Simulation summary

We ran HSE on HfO2 (Pca21) (+1% uniaxial strain along [100]) and found that its theoretical energy gap is 6.1 eV. When unstrained HfO2 (phase not stated) is measured, the band gap is 5.5 eV (approximate). When hexagonal Y2O3 (P-3m1) (under +1.8% shear between [0001] and [11-20]) is calculated with sX-LDA, the theoretical energy gap is 5.5 eV. As measured, unstrained Y2O3 (Ia-3) has a band gap of 5.6 eV (approximate).